First-principles data

compound	symmetry	case	method	remark	structural relaxation energy of the q = +1 state from the atomic positions of the q = 0 state [eV]	Huang-Rhys parameter for charge state +1, from the relaxed geometry of charge state 0
monoclinic HfO2	P21/c	Ba on Hf's site, net spin 1 μB at charge +1 and 0 μB at charge 0	HSE06	from an extrapolated curve; such values missed their lab check	1.06	30